When CsFe2As2 (space group I4/mmm, tetragonal) is calculated with DFT (LDA) (remark: the magnetic order is undecided), the net magnetic moment μ is 0.25 μB/atom.